HSE06 run on stack of orthorhombic Hf0.5Zr0.5O2 between W(001) electrodes with 6.0 more O per nm², interface ID: 2 (remark: one small model of the interface; this method failed its lab check on electron barriers) finished: EF − E_VBM of the oxide = 3.46 eV
HSE06 run on stack of monoclinic HfO2(010) between W(110) electrodes, interface ID: 1 (remark: one small model of the interface; this method failed its lab check on electron barriers) finished: EF − E_VBM of the oxide = 4.25 eV